First-principles data

Compound, Symmetry, System, Method, Result
Rb₂NbO₃F, -, "(100) thin film, approximately 10 Å thick, with K on the outermost Rb sites", PBEsol, mean NN distance 2.182 angstrom; distance between the outermost atomic planes 8.363 angstrom; distance from a substituted site to the nearest host atom in the film 2.635 angstrom
AgZn₂AlSe₄ (100), #121, slab thickness = 5.8 Å, HSE06, mean NN distance 2.360 angstrom; vertical distance between the film's topmost and bottommost nuclei 5.904 angstrom; shortest interatomic contact 2.301 angstrom
Ba₂InO₃Cl (100), #129, slab thickness = 4.2 Å, r2SCAN, mean NN distance 2.386 angstrom; vertical distance between the film's topmost and bottommost nuclei 2.963 angstrom; shortest interatomic contact 2.084 angstrom
Sr₂InAs₂ (100), #36, slab thickness = 4.3 Å, PBEsol, mean NN distance 2.839 angstrom; vertical distance between the film's topmost and bottommost nuclei 3.339 angstrom; shortest interatomic contact 2.647 angstrom
Ti₆Bi₂N, -, "(0001) thin film, about 14 Å thick, orientation given in the ordered crystal's axes, with scandium in place of the outermost bismuth", PBEsol, mean NN distance 2.244 angstrom; distance between the outermost atomic planes 12.29 angstrom; distance from a substituted site to the nearest host atom in the film 2.978 angstrom
MnNiSn (110), #216, slab thickness = 6.1 Å, r2SCAN, mean NN distance 2.498 angstrom; vertical distance between the film's topmost and bottommost nuclei 4.207 angstrom; shortest interatomic contact 2.454 angstrom
PtS₂Cl₂, #12, "2D form, 1L", HSE06+D3, mean NN distance 2.214 angstrom; distance between the outermost atomic planes 4.404 angstrom; unit-cell edge length a 3.586 angstrom; b-axis length 4.312 angstrom
LaNiCuAl₂ (100), #129, slab thickness = 8.4 Å, r2SCAN, mean NN distance 2.527 angstrom; vertical distance between the film's topmost and bottommost nuclei 6.858 angstrom; shortest interatomic contact 2.372 angstrom